Cd(OH)Cl (space group P-3m1, trigonal) | r²SCAN+D4 | static dielectric constant: 6.8